compound; symmetry; case; functional; surface energy [J/m²]
monoclinic Sc2O3(100) slab; C2/m; d_slab = 5.6 Å; PBEsol; 0.92